Computed values

1. trigonal Al4GaInP6 (space group #156), neutral vacancy on the phosphorus sublattice (site 6 of 6), 36-atom cell, μi = μi(pure element): r2SCAN meta-GGA ΔEf 4.27 eV